First-principles data

Ba2SrPbO [#123], +1.2% (001) biaxial strain / PET-MAD-S 1.6 (machine-learned potential) / strain-induced change in total energy: 2.012 meV atom⁻¹ / average in-plane stress (σ_xx + σ_yy)/2 (tensile > 0): 0.862 GPa
In2AlAs3 [#119], -1.2% (110) biaxial strain / DFT-PBE / strain-induced change in total energy: 2.034 meV atom⁻¹ / average in-plane stress (σ_xx + σ_yy)/2 (tensile > 0): -0.999 GPa
W2SeTe3, 2D form, ΔL/L_0 = +3% along the in-plane direction orthogonal to a shortest lattice vector, other dimensions clamped / PET-OMat-S (machine-learned potential) / strain-induced change in total energy: 8.095 meV atom⁻¹ / σ_2D (uniaxial, tensile positive): 2.397 N/m
GeSi3 [#160], (0001) in-plane biaxial strain of +1.5%, no out-of-plane cell relaxation / Tersoff (force field) / strain-induced change in total energy: 6.461 meV atom⁻¹ / average in-plane stress (σ_xx + σ_yy)/2 (tensile > 0): 3.239 GPa
copper gallium sulfide (CuGaS2) [#156], -3% (0001) biaxial strain / PET-OMat-S (machine-learned potential) / strain-induced change in total energy: 15.96 meV atom⁻¹ / average in-plane stress (σ_xx + σ_yy)/2 (tensile > 0): -4.514 GPa
rhombohedral antimony [#166], +1.5% (0001) biaxial strain / PET-MAD-S 1.6 (machine-learned potential) / strain-induced change in total energy: 3.329 meV atom⁻¹ / average in-plane stress (σ_xx + σ_yy)/2 (tensile > 0): 1.129 GPa
InGa3N3Sb [Pmm2], +1.6% uniaxial strain along [100], other dimensions held / GFN1-xTB (tight binding) / strain-induced change in total energy: 1.855 meV atom⁻¹ / tension-positive uniaxial stress: 2.098 GPa
LaCuOS [P4/nmm], -2% biaxial strain in the (001) plane / DFT-PBEsol / strain-induced change in total energy: 7.478 meV atom⁻¹ / average in-plane stress (σ_xx + σ_yy)/2 (tensile > 0): -3.674 GPa